First-principles data

revTPSS predicts that Ag3AsS4 (Pmn2_1) (remark: doubtful: it includes the strain energy of another functional's geometry) has an enthalpy of formation of 0.0 eV/atom.

PET-OMat-S (machine-learned potential) gives BeZn3S4 (I-42m) an enthalpy of formation of -0.9 eV/atom.

GGA-PBEsol gives SrSn4 (Cmcm) (remark: doubtful: it relaxed to a cell whose proportions differ from the given one's by over 8%) an enthalpy of formation of -0.4 eV/atom.

HSE predicts that tetragonal NaBH4 (P4_2/nmc) has an enthalpy of formation of -0.4 eV/atom. In experiments on NaBH4 (cubic, Fm-3m), the formation enthalpy is -183.3 kJ/mol (298 K).

HSE predicts that Mn8GaGe3 (Amm2) (remark: doubtful: it includes the strain energy of another functional's geometry) has an enthalpy of formation of 0.0 eV/atom.

mBEEF predicts that Ta2CuCo3Al3 (Amm2) (remark: doubtful: it includes the strain energy of another functional's geometry) has an enthalpy of formation of -0.3 eV/atom.

PET-OMAD-S (machine-learned potential) predicts that ScZrTiNbC4 (Imma) has an enthalpy of formation of -0.7 eV/atom.

HSE06+D3(BJ) predicts that ordered W0.4Mo0.6S0.8Se1.2 (Cm) (remark: doubtful: it includes the strain energy of another functional's geometry) has an enthalpy of formation of -0.8 eV/atom.

HSE predicts that Ta4Nb4Co (I4/mmm) has an enthalpy of formation of 0.1 eV/atom.

rev-vdW-DF2 gives a sheet of TaPtSe5 (Cmcm) (1 layer) an enthalpy of formation of -0.4 eV/atom.

HSE gives LaTiO3 (C2/m) (remark: doubtful: it includes the strain energy of another functional's geometry) an enthalpy of formation of -3.3 eV/atom.

DFT-LDA gives Sc4SbAs3O12 (R3m) (remark: doubtful: it includes the strain energy of another functional's geometry) an enthalpy of formation of -2.7 eV/atom.

HSE predicts that Mn3Ge (Pm-3m) (remark: doubtful: it includes the strain energy of another functional's geometry) has an enthalpy of formation of 0.5 eV/atom.

GGA-PBEsol predicts that FeCo3Ni3 (R3m) has an enthalpy of formation of 0.0 eV/atom.

BEEF-vdW gives MoTaNbAlC3 (Pm) (remark: doubtful: it includes the strain energy of another functional's geometry) an enthalpy of formation of -0.2 eV/atom.

GGA-PBEsol gives Ta3VPd4 (I4mm) an enthalpy of formation of -0.3 eV/atom.

vdW-DF-C09 gives B5N3As2 (Cm) (remark: doubtful: it includes the strain energy of another functional's geometry) an enthalpy of formation of -0.4 eV/atom.

MACE-MPA-0 (machine-learned potential) predicts that AcBr2I (Cmcm) has an enthalpy of formation of -2.1 eV/atom.

HSE06+D3(BJ) gives Sn2Se3 (R-3m) (remark: doubtful: it includes the strain energy of another functional's geometry) an enthalpy of formation of -0.4 eV/atom.

HSE gives NiSn2 (Pnma) (remark: doubtful: it includes the strain energy of another functional's geometry) an enthalpy of formation of -0.1 eV/atom.

GGA-PBEsol gives Zr6NbBi (Amm2) an enthalpy of formation of -0.1 eV/atom.

vdW-DF3-opt1 gives CdHg2SeTe2 (Imm2) (remark: doubtful: it includes the strain energy of another functional's geometry) an enthalpy of formation of -0.2 eV/atom.

PET-OMat-S+D3(BJ) (machine-learned potential) gives ZrPtSSe3 (Cm) an enthalpy of formation of -0.8 eV/atom.

MACE-MPA-0 (machine-learned potential) predicts that Al4ZrSiO10 (Amm2) has an enthalpy of formation of -3.1 eV/atom.